According to rev-vdW-DF2, HCOO adsorbed on Ir(111) precovered with 1.9 hfac per nm² (1.61 nm² cell, hfac: hexafluoroacetylacetonate) has an adsorbate net charge from Bader charge analysis of -0.42 e, a ΔΦ (after minus before adsorption) of -0.20 eV and a highest harmonic wavenumber of the adsorbate of 2994 1/cm.
At the rev-vdW-DF2 level, SiH3/IrSi(011) (b < a < c setting, Si-terminated) with 7.6 Si/nm² preadsorbed (cell cross-section 1.57 nm^2) shows an adsorbate net charge from Bader charge analysis of 0.12 e, a ΔΦ (after minus before adsorption) of -0.06 eV and a highest harmonic wavenumber of the adsorbate of 2158 1/cm.